r2SCAN gives PbTi2SnO6 (space group R3m, #160) a computed smallest valence-to-conduction band separation at the same k-point of 2.10 eV.
HSE06 predicts that TcIrSi3 (space group P-4c2) has a computed smallest valence-to-conduction band separation at the same k-point of 1.56 eV.